GdPaRh₂ (P2₁/m)
functional: r²SCAN
ρλ product along the least favorable axis: 22.7 ×10⁻¹⁶ Ω m²

Y₆CN₂S₂ (C2/m)
functional: r²SCAN
ρλ product along the least favorable axis: 36.2 ×10⁻¹⁶ Ω m²

CoInGa2 (Cmcm)
functional: r²SCAN
ρλ product along the least favorable axis: 28.3 ×10⁻¹⁶ Ω m²

CaZnIn2 (Cmcm)
functional: r²SCAN
ρλ product along the least favorable axis: 20.1 ×10⁻¹⁶ Ω m²

BaInGa (P6̄m2)
functional: r²SCAN
ρλ product along the least favorable axis: 65.8 ×10⁻¹⁶ Ω m²

FeCo6Ni (Amm2)
functional: r²SCAN
ρλ product along the least favorable axis: 9.75 ×10⁻¹⁶ Ω m²
spin polarization of the current: 79 %

ZrRhIrGa (I4̄m2)
functional: r²SCAN
ρλ product along the least favorable axis: 86.3 ×10⁻¹⁶ Ω m²

Pd₈AuGa₂ (C2/m)
functional: r²SCAN
ρλ product along the least favorable axis: 15.4 ×10⁻¹⁶ Ω m²

TaWMo₂ (Immm)
functional: r²SCAN
ρλ product along the least favorable axis: 10.9 ×10⁻¹⁶ Ω m²

ScZrCSe (P3̄m1)
functional: r²SCAN
ρλ product along the least favorable axis: 438 ×10⁻¹⁶ Ω m²

TiTa₃Ge₂C₂ (P3m1)
functional: r²SCAN
ρλ product along the least favorable axis: 22.9 ×10⁻¹⁶ Ω m²

La₈RuGa₂ (C2/m)
functional: r²SCAN
ρλ product along the least favorable axis: 34.9 ×10⁻¹⁶ Ω m²

YTa₂N₄ (Cmcm)
functional: r²SCAN
ρλ product along the least favorable axis: 97.3 ×10⁻¹⁶ Ω m²

SrCuZn₃ (Cmcm)
functional: r²SCAN
ρλ product along the least favorable axis: 17.5 ×10⁻¹⁶ Ω m²

La₂MgP₂ (P4/mbm)
functional: r²SCAN
ρλ product along the least favorable axis: 93.0 ×10⁻¹⁶ Ω m²

SrAu₂BiSb (P2₁/m)
functional: r2SCAN+rVV10
ρλ product along the least favorable axis: 103 ×10⁻¹⁶ Ω m²

Au₂Zn₂Sn (P4/mbm)
functional: r²SCAN
ρλ product along the least favorable axis: 10.7 ×10⁻¹⁶ Ω m²

Sr₃TaO₆ (C2/m)
functional: r²SCAN
ρλ product along the least favorable axis: 131 ×10⁻¹⁶ Ω m²
spin polarization of the current: -100 %

Cu₅Au₆Si (Immm)
functional: r²SCAN
ρλ product along the least favorable axis: 12.4 ×10⁻¹⁶ Ω m²

Sc₄BiPSe₂ (P2/m)
functional: r²SCAN
ρλ product along the least favorable axis: 32.1 ×10⁻¹⁶ Ω m²

ScCu (Pnma)
functional: r²SCAN
ρλ product along the least favorable axis: 28.3 ×10⁻¹⁶ Ω m²

Ca₂Ru₂Ga₂C (C2/m)
functional: r²SCAN
ρλ product along the least favorable axis: 30.3 ×10⁻¹⁶ Ω m²

Ta₄Cu₃ (P6/mmm)
functional: r²SCAN
ρλ product along the least favorable axis: 15.4 ×10⁻¹⁶ Ω m²

Zn₅Ge (Cmmm)
functional: r²SCAN
ρλ product along the least favorable axis: 7.93 ×10⁻¹⁶ Ω m²